DFT (LDA) gives CoGaGe (space group F-43m) an average volume per atom of 14.0 Å³/atom. DFT-r2SCAN predicts that B2NP (space group Pmn21) (-0.75% uniaxial strain along [010]) (remark: without LO-TO splitting) has a highest optical phonon frequency at Γ of 1004 cm^-1. DFT-PBEsol gives CaPdAl (space group P4/nmm) an average volume per atom of 20.9 Å³/atom. MS-PBEl gives L12 Ni$_{3}$Cr (+1% uniaxial strain along [001]) an average volume per atom of 11.0 Å³/atom.